Calculated properties

TiNbSr2O6 (I4/m, #87) by r²SCAN => density of states within about 0.2 eV of the Fermi level 0.220 states/eV per atom
HfSi4CGe4 (R3m, #160) by r²SCAN => density of states within about 0.2 eV of the Fermi level 0.433 states/eV per atom
B1 lanthanum monoselenide by TPSS => density of states within about 0.2 eV of the Fermi level 0.605 states/eV per atom, mean Fermi velocity 6.834 10⁵ m/s
IrPtCo2Si4 (Pm, #6) by GGA-PBEsol => density of states within about 0.2 eV of the Fermi level 0.271 states/eV per atom